Calculated properties

crystal  space group  system  method  remark  result
tetragonal Cu4 Ni3 Rh1  No. 139  at 15 GPa  SevenNet-0 (machine-learned potential)  -  V/N 11.0 Å^3/atom
trigonal Co2 Si6 Ti1  No. 164  -  vdW-DF-C09  doubtful: it includes the strain energy of another functional's geometry  enthalpy of formation -0.45 eV/atom